Crystal, Case, Method, Remark, "Surface reaction energy ΔE, each adsorbate in its own cell [eV]"
the reaction CHCHCHC* → CHCHC* + CH* on Ru(0001) precovered with 11.8 O per nm², 1.02 nm² cell, r2SCAN+rVV10//rev-vdW-DF2, "not checked against measurements; the layer rearranges into a higher form than its reference, and a lower one may exist", 0.09